Simulation summary

Within transition-state theory on RPBE with r2SCAN+rVV10's prefactor, a lone Co adatom on the In-alloyed Mo(110) surface, with In in 25% of top-layer sites (remark: not checked against measurements; the added element's arrangement is assumed) is found to have a surface-diffusion hop rate per path, lowest-barrier direction, 25 °C of 5.7e-06 s⁻¹, a surface-diffusion hop rate per path, lowest-barrier direction, 100 °C of 0.022 s⁻¹, a surface-diffusion hop rate per path, lowest-barrier direction, 250 °C of 270 s⁻¹ and a surface-diffusion hop rate per path, lowest-barrier direction, 400 °C of 49000 s⁻¹. Within ωB97X-D3(BJ), the gas-phase protolysis TiCl4 + CH3CH(CH3)OH → Ti(CH3CH(CH3)O)Cl3 + HCl is found to have a S(products) − S(reactants) at 298 K and 1 bar of -2.0 J/(mol K) and a ZPE contribution to the enthalpy of reaction of -11.1 kJ/mol. HfCl4 adsorbed on GaN(10-10) with one OH on each top Ga and one H on each top N (coverage 1.01 per nm², intact) was studied in HSE06-D3//r2SCAN+rVV10 (remark: not checked against measurements), where its E_ads (negative for stable adsorption) equals -2.66 eV. Sn diffusion via vacancies in pentatitanium trisilicide (P6_3/mcm, #193) (on Ti's site, paired with a vacancy of Ti) was studied in RPBE on r2SCAN geometries (remark: the same calculation in r2SCAN missed its lab check; an upper bound), where its Q at fixed vacancy concentration equals 2.04 eV. Within r2SCAN on HSE06 geometries, Fe substituting for Hf in hafnium zirconate (Pc, #7) (polar orthorhombic phase, Hf and Zr in alternate (001) planes, charge 0, spin 3, about C1 symmetry, nucleus: Zr with 7 O at 2.02 to 2.29 Å, 3.69 Å from the atom with the most spin) (remark: hardly checked against measurements for such a metal; a lower, rearranged state exists; the isotropic part is numerically unsure by about 3 MHz; the isotropic part lacks core polarization; in a test radical the isotropic part was over 25% off the all-electron value) is found to have an isotropic hyperfine parameter a for zirconium-91 of -1.54 MHz. Within HSE06-D3//r2SCAN+rVV10, SiH2I2 adsorbate on a clean bixbyite Y2O3(111) slab (coverage 0.52 per nm², reacted: split into SiH2I (on O and Y) and I (on Y), 1 I-Si bond opened) (remark: not checked against measurements; other products may be lower) is found to have an energy of reactive adsorption from the gas phase, negative for exothermic adsorption of -4.72 eV. Within PBE0-D3(BJ), gaseous Sb(iBu)3 is found to have an electric dipole moment of 0.84 D, an E(HOMO) of -6.07 eV, a theoretical ε_LUMO − ε_HOMO of 5.86 eV, an E_ZPE of 958.4 kJ/mol, a S°_298 of 585 J/(mol K) and a calculated harmonic wavenumber of the strongest IR absorption band of 3109 cm⁻¹. O at the coincidence interface of Rh(111) with Si-terminated 3C-SiC(111) (most stable interstitial site, one solute atom per 0.75 nm², matched at 4:3 surface cells, rotated by 30°, SiC strained by 0.7% and 0.7%) was studied in r²SCAN (remark: not checked against measurements; an idealized interface, with no sites tried inside the SiC), where its segregation energy with respect to the interstitial solute in bulk Rh (negative if bound) equals -1.87 eV. Within binary-encounter-Bethe (BEB) theory on Hartree-Fock orbitals with an ωB97M-V threshold, gaseous HfFCl2 (name: dichlorofluorohafnium) (remark: not checked against measurements; Hartree-Fock's electronic state may differ from DFT's) is found to have a total ionisation cross section σ_ion for 10 eV electrons of 0.232 Å², a total ionisation cross section σ_ion for 12 eV electrons of 0.466 Å², a total ionisation cross section σ_ion for 15 eV electrons of 1.42 Å², a total ionisation cross section σ_ion for 20 eV electrons of 3.93 Å², a total ionisation cross section σ_ion for 30 eV electrons of 7.30 Å² and a total ionisation cross section σ_ion for 50 eV electrons of 10.0 Å². A surface Si atom (bonded to 3 O, and to Si of the adsorbate; 1.7 Å below the adsorbate-free surface's top heavy atom) beside reacted SiH2 (turned into H3OSi (with OH from the slab, on Si)) on α-cristobalite SiO2(101) slab with single (Q3) silanols at a coverage of 4.9 nm⁻² (coverage 0.61 per nm²) was studied in r2SCAN ΔSCF on r2SCAN+rVV10 geometries (remark: its lab check passed, but had no case like this; other products may be lower), where its EB(Si 2p3/2) (adsorbate-free surface E_vac = 0, calibrated to one experimental line) equals 107.79 eV, its Si 2p3/2 binding energy shift relative to the substrate peak equals -0.86 eV, its initial-state Si 2p3/2 chemical shift referenced to the substrate signal equals -0.44 eV and its core-hole screening contribution to the Si 2p3/2 BE shift relative to the substrate signal equals -0.42 eV. Cl trapped at a vacancy of Al in Ru2Al3 (I4/mmm) (the lowest of the inequivalent Al sites, Cl next to 4 Ru and 5 Al) was studied in r²SCAN, where its partial charge on chlorine from Bader analysis equals -0.69 e and its volume of the Cl atom's Bader basin equals 14.2 Å^3. A surface Hf atom (bonded to 6 O, and to F of the adsorbate; 1.6 Å below the adsorbate-free surface's top heavy atom; one of 2 alike) beside intact adsorbed ClF3 on HfO2(-111) (monoclinic, hydroxylated, 2.3 terminal OH nm⁻² + 2.3 bridging OH nm⁻²) (coverage 0.76 per nm²) was studied in r2SCAN on r2SCAN+rVV10 geometries (remark: partly dissociated, with a bond stretched by over 18%; at best metastable, as a reacted form is lower), where its Q_Bader of Hf (ground state) equals 2.68 e, its final-state partial charge on Hf from Bader analysis, including the charge of the core hole equals 2.84 e and its spread of the Hf 4f7/2 initial-state shifts across like atoms (highest minus lowest) equals 0.07 eV. N at the coincidence interface of Ru(0001) with N-terminated WC-type TaN(0001) (one solute atom per 1.01 nm², matched at 16:13 surface cells, rotated by 13.9°, TaN strained by 2.2% and 2.2%) was studied in r²SCAN (remark: this method missed its lab check; an idealized interface, with no sites tried inside the TaN; the fracture surfaces are metastable), where its Rice-Wang change in work of separation per solute atom, solute on the Ru fracture surface (negative if embrittling) equals -2.31 eV and its work of separation with solute minus that without, per area (solute on the Ru side of the fracture) equals -0.37 J/m2. the reaction NiCp(NO)* → Ni(NO)* + (Cp)* on Si-terminated NiSi2(111) was studied in rev-vdW-DF2, where its transition-state Ni–C bond length for the bond being broken equals 2.22 Å, its modulus of the imaginary harmonic frequency of the transition structure on a rigid slab equals 54 cm⁻¹, its Bader charge on the adsorbate in the transition state (net) equals -1.14 e and its ZPE difference between transition state and initial state equals -0.03 eV. Within optB88-vdW//r2SCAN+rVV10, the reaction [C2H3O2]* + Zr(NMe2)4 → NMe2* + [C2H3O2]Zr(NMe2)3* (Zr(NMe2)4 = tetrakis(dimethylamido)zirconium) at a full inhibitor layer of acetic acid (bound by AcOH → C2H3O2* + ½ H2; 5.6 per nm²) on clean TiN(100) (1.78 nm² cell) (remark: not checked against measurements; a higher saddle may lie on the way; an unconfirmed saddle) is found to have an apparent activation energy relative to the separated reactants of 1.48 eV. The reaction Si-CH3 + H2O → Si-OH + CH4 of one molecule with one Si-CH3 bond in low-k organosilicate glass (SiCOH) with a 1:1 CH3:Si ratio (Si22C22O33H66 supercell) (at one 1.84 Å bond picked for a low transition state, with the attacked Si bonded to 3 O and 1 C, and the leaving C to 3 H and 1 Si at angles of 111°, 111° and 112° to the bond) was studied in r2SCAN on r2SCAN+rVV10 geometries (remark: the same calculation in r2SCAN+rVV10 missed its lab check on reaction energies; the glass is a bond-switching model), where its reaction energy E_rxn (w.r.t. the isolated molecule and bare glass, by-product outgassed, negative if downhill) equals -1.35 eV. The initial uptake of tricarbonyl(cycloheptatriene)molybdenum after the inhibitor aniline (100 Pa; a full layer wherever it stays) on clean W(110) vs. a-Si3N4, σ(NH2) = 4.3 nm⁻², σ(NH) = 4.3 nm⁻² (precursor at 10 Pa) was studied in transition-state theory on optB88-vdW//r2SCAN+rVV10 (no better than guessing on published processes) (remark: r2SCAN+rVV10 missed its lab check on sticking probabilities; first steps on ideal surfaces, not a film's selectivity; one patch of a glass that a learned potential made; the slab has a lower form; this approach missed its lab check on selectivity; uptake on W(110) may be too high), where its orders of magnitude by which uptake on W(110) is faster than on Si3N4 at 150 °C equals 12.3, its orders of magnitude by which uptake on W(110) is faster than on Si3N4 at 250 °C equals 10.9 and its orders of magnitude by which uptake on W(110) is faster than on Si3N4 at 350 °C equals 9.2. An F atom (bonded to Si; F-Si 1.65 Å; one of 2 alike) of intact adsorbed SiF4 on β-Si3N4(0001) surface with 6.0 NH2 and 6.0 NH groups per nm² (coverage 0.67 per nm²) was studied in r2SCAN+rVV10, where its height relative to the topmost heavy atom of the surface before adsorption equals 1.5 Å. Interstitial Co in elemental silicon (charge +1, spin 1, about Td symmetry, nucleus: Co with 10 Si at 2.42 to 2.74 Å, part of the defect and with the most spin) was studied in HSE06 (remark: transition-metal guests' couplings missed their lab check; the orbital term is left out, and may be large), where its smallest-magnitude principal value of the ⁵⁹Co hyperfine tensor equals -123 MHz, its intermediate-magnitude principal value of the ⁵⁹Co hyperfine tensor equals -123 MHz, its largest-magnitude principal value of the ⁵⁹Co hyperfine tensor equals -123 MHz and its ⁵⁹Co isotropic HFC constant (core-electron contribution) equals -229 MHz. Within r²SCAN, a Ga atom (neighbours O at 1.85, 1.87, 1.89 and 2.08 Å; H at 1.76 Å; nearest metal In at 3.12 Å; 1.76 Å from the defect) at interstitial H (charge -1; as H on metal; nearest metals Ga at 1.8 Å, In at 2.1 Å, Zn at 2.6 Å, Zn at 2.7 Å and In at 3.0 Å) in amorphous InGaZnO_x (In/Ga/Zn molar ratio 2/1/1) (remark: such values missed their lab check; a learned potential made the glass; usually not the lowest form at this charge) is found to have a NQCC C_Q for Ga-71 of -11.9 MHz and an electric field gradient asymmetry parameter of 0.68. Within r2SCAN+rVV10//rev-vdW-DF2, the reaction cyclo[CH(SiI3)CHCHCHCH]* → cyclo[CH(SiI2)CHCHCHCH]* + I* on Si-terminated TiSi(210) (axes b < c < a) (remark: the same calculation in rev-vdW-DF2 missed its lab check; the saddle is mainly another motion than the bond's breaking) is found to have a forward activation barrier from the adsorbed reactant of 0.04 eV and an Ea,app (from the gas-phase reactant) of -2.02 eV. a missing C atom near the interface of SiO2 on the polar faces of 4H-SiC (3.8 Å into the 4H-SiC from interface 1, the Si face, (0001), of 4H-SiC against SiO2, at a site bonded to 4 Si, Fermi level at the VBM of 4H-SiC, against graphite) was studied in r²SCAN (remark: one site in one model; not checked against measurements), where its defect formation energy E_f for q = +2 equals 2.52 eV, its defect formation energy E_f for q = +1 equals 3.49 eV, its defect formation energy E_f for q = 0 equals 4.81 eV, its defect formation energy E_f for q = -1 equals 6.90 eV and its defect formation energy E_f for q = -2 equals 9.11 eV. Within r2SCAN+rVV10//rev-vdW-DF2, the bond scission step CF3C(O)CHC(CF3)O* → CF3C(O)CC(CF3)O* + H* on Ir(111) (hfac: hexafluoroacetylacetonate) (remark: the same calculation in rev-vdW-DF2 missed its lab check) is found to have a forward activation barrier from the adsorbed reactant of 0.70 eV. Within RPBE at r2SCAN's lattice, P on Si's site in HfSiO4 (I41/amd) (charge +1, D2d symmetry, local vibrational mode: the only one) (remark: its lab check passed, but had no case like this; may lie within the host's longitudinal optical band) is found to have an ω_harm of 1126 cm⁻¹.